PET-OMAD-S (machine-learned potential) gives a tungsten-on-titanium substitution in titanium molybdenum nitride (TiMoN2) (space group P-6m2, no. 187) (substituted fraction x = 1/9) a substitution energy of 3.37 eV.
LDA gives a magnesium-on-indium substitution in silver indium telluride (AgInTe2) (space group R-3m, no. 166) (substituted fraction x = 1/7) (remark: doubtful: it includes the strain energy of another functional's geometry) a substitution energy of -0.56 eV.
r²SCAN predicts that W substituting for Mo (site 1 of 2) in MoN (space group P63/mmc) (1 in 16) (remark: doubtful: it includes the strain energy of another functional's geometry) has a substitution energy of 0.24 eV.
GGA-PBEsol gives a nitrogen-on-boron substitution in perovskite-type LaRh3B (substituted fraction x = 1/8) a substitution energy of 1.53 eV.
LDA gives an indium-on-silicon substitution (next to 6 Cu and 3 Sc) in scandium copper silicide (ScCuSi) (space group P-62m, no. 189) (substituted fraction x = 1/9) (remark: doubtful: it includes the strain energy of another functional's geometry) a substitution energy of 0.97 eV.
rVV10 predicts that an antimony-on-tellurium substitution in WVSe2Te2 (space group P-6m2, no. 187) (substituted fraction x = 1/8) has a substitution energy of 0.87 eV.
GGA-PBE gives Cl substituting for S (site 2 of 3) in Hf4S7Se (space group P3m1) (1 in 21) (remark: doubtful: it includes the strain energy of another functional's geometry) a substitution energy of -0.05 eV.
GGA-PBE gives a germanium-on-antimony substitution (site 1 of 2) in a sheet of Bi2Sb2S3Te3 (substituted fraction x = 1/4) a substitution energy of 0.58 eV.
PBE+D3(BJ) gives a sodium-on-potassium substitution in sylvite (KCl) (substituted fraction x = 1/16) a substitution energy of 0.53 eV.
optB88-vdW predicts that a germanium-on-aluminum substitution (next to 8 Al and 4 Ga) in intermetallic GaAl3 (space group Cmmm, no. 65) (substituted fraction x = 1/24) (remark: doubtful: it includes the strain energy of another functional's geometry) has a substitution energy of 0.48 eV.
LDA gives a vanadium-on-molybdenum substitution (next to 3 Se and 3 Te) in Mo2Se3Te (space group P3m1, no. 156) (substituted fraction x = 1/8) (remark: doubtful: it includes the strain energy of another functional's geometry) a substitution energy of -0.01 eV.
rVV10 predicts that P substituting for C in NbMo2CN2 (space group P3m1) (1 in 4) (remark: doubtful: it includes the strain energy of another functional's geometry) has a substitution energy of 1.08 eV.
r²SCAN predicts that a cadmium-on-aluminum substitution (site 2 of 3) in gallium aluminum nitride (GaAlN2) (space group Cm, no. 8) (substituted fraction x = 1/9) has a substitution energy of 6.09 eV.
PBE+D3(BJ) predicts that an antimony-on-arsenic substitution in Al3P2As (space group P3m1, no. 156) (substituted fraction x = 1/4) (remark: doubtful: it includes the strain energy of another functional's geometry) has a substitution energy of 1.14 eV.
GGA-PBE gives Ge substituting for Ga in La2GaAlO6 (space group R-3) (1 in 4) a substitution energy of 2.70 eV.
SevenNet-l3i5 (machine-learned potential) predicts that a silicon-on-germanium substitution (site 2 of 2) in HfZrGe2O8 (space group I-4, no. 82) (substituted fraction x = 1/4) has a substitution energy of -2.98 eV.
r2SCAN+D3(BJ) gives a silicon-on-phosphorus substitution (site 3 of 3) in In3Al4P3As4 (space group R3m, no. 160) (substituted fraction x = 1/12) (remark: doubtful) a substitution energy of 2.12 eV.
GGA-PBEsol predicts that a selenium-on-chlorine substitution (6-fold site) in magnesium silver chloride (MgAg6Cl8) (space group I4/mmm, no. 139) (substituted fraction x = 1/16) has a substitution energy of 1.15 eV.
PBE+D3 predicts that a silicon-on-gallium substitution in gallium aluminum arsenide (GaAl3As4) (space group P1, no. 1) (substituted fraction x = 1/4) (remark: doubtful: it includes the strain energy of another functional's geometry) has a substitution energy of 1.48 eV.
PET-OMAD-S+D3(BJ) (machine-learned potential) gives a bismuth-on-germanium substitution in chalcopyrite MgGeP2 (substituted fraction x = 1/8) a substitution energy of 1.56 eV.
r2SCAN+rVV10 gives Br substituting for S (site 3 of 3) in Hf3Zr2S3Se7 (space group P3m1) (1 in 9) (remark: doubtful: it includes the strain energy of another functional's geometry) a substitution energy of 0.46 eV.
GGA-PBE gives an antimony-on-magnesium substitution in B1 MgO (substituted fraction x = 1/16) (remark: doubtful: it includes the strain energy of another functional's geometry) a substitution energy of 8.44 eV.
r²SCAN predicts that a tantalum-on-niobium substitution in ScSi2NbO8 (space group I-4m2, no. 119) (substituted fraction x = 1/4) has a substitution energy of -0.70 eV.
LDA predicts that an antimony-on-germanium substitution (site 4 of 5) in Ge5Si9 (space group R3m, no. 160) (substituted fraction x = 1/15) (remark: doubtful: it includes the strain energy of another functional's geometry) has a substitution energy of 1.08 eV.